B3LYP-D4/C-PCM run on Ga(OH)2(H2O)-OGa(OH)2(H2O)(aq), initial state, bond at the dash not yet attacked finished: internuclear distance of the scissile Ga–O bond to the leaving group = 1.939 angstrom
r²SCAN with HSE06 band edges run on LiNbO3-type LiTaO3, Ce_Li center (remark: a charge may not be stable; less sure for a partly filled d or f shell; the host's gap is unsure; not checked against measurements) finished: (2+/+) defect level above the top of the valence band = 5.04 eV, (2+/+) defect level below the bottom of the conduction band = 0.39 eV
r2SCAN run on Ag_Al at the Σ5 (310)[001] STGB of CsCl-type RhAl, segregation site: most compressed Al, boundary area per solute atom = 0.84 nm² (remark: not checked against measurements) finished: segregation energy E_seg (zero: solute substituting in bulk RhAl, negative: bound) = 0.72 eV
r²SCAN+rVV10 run on slab model of the tetragonal HfO2 (101) surface (P42/nmc, free-standing, 8 cation layers), H2O adsorbed on both surfaces at 4 per 45 Å² each, indexed to lattice parameters 3.6, 3.6 and 5.2 Å (remark: not checked against measurements; it may have no barrier to the lower form; sensitive to the arrangement of H; only metastable) finished: size of the vacuum-level shift from one face to the other = 0.00 eV, ionisation energy minus that of the adsorbate-free film (taken from the bulk valence band edge, mean of both sides) = -1.95 eV
HISS run on monoclinic ZrO2 in P21/c, Cd on Zr's site, net spin 2 μB at charge +2 and 1 μB at charge +1 (remark: the same atoms are lower as another defect; such values missed their lab check) finished: vertical emission energy for radiative capture of an electron by the defect in charge state +2 = 3.79 eV
HSE06 run on Ge dangling bond (backed by two Ge and one Si) with B in place of the Ge near the interface of SiO2 on relaxed Si0.25Ge0.75(001), distance from interface 2 into the Si0.25Ge0.75: 0.5 Å (remark: one site in one model) finished: spin-only total magnetic moment of the supercell, charge state +2 = 0.00 Bohr magnetons, shortest bond length of the B atom, to Ge, charge state +2 = 1.999 angstrom, q_IAO(B), charge state +2 = -0.06 e
RPBE//r²SCAN+rVV10 run on fluorinated bixbyite Y2O3(111) at 9.3 F/nm², etch step *YF3 + *O + HF(g) + H2O(g) → *YF3-F + *O-H + H2O(g) (HF splitting its H-F bond over YF3 and O, with H2O as the proton's relay), 1.94 nm² surface cell (remark: not checked against measurements; the surface has many forms, and lower ones may exist) finished: E_coads (both molecules before reaction, negative when bound) = -0.78 eV, relative energy of the separated products (separated reactants = 0) = 0.18 eV, reaction energy from separated reactants to adsorbed products = -0.01 eV
PBEsol run on β-Si3N4(0001) with 6.0 NH2 and 6.0 NH per nm², band of the antisymmetric N-H stretch of weakly hydrogen-bonded NH2 bonded to Si (2 modes per cell) at the reacting site after the step N-H* + HfBr4 → N-HfBr3* + HBr, 1.5 nm² cell (remark: the product may have lower forms) finished: mean bond length ⟨r⟩ of the stretching bonds = 1.023 angstrom